Simulation summary

HSE06 on r2SCAN geometries predicts that a Zn atom (bonded to 4 O at 1.93 to 1.99 Å) in InGaZnO$_4$ (amorphous, low density, 5.24 g/cm³) (defect-free, quenched sample 1) (remark: such values missed their lab check; a learned potential made the glass) has a ⁶⁷Zn NQCC (C_Q) of 11.3 MHz.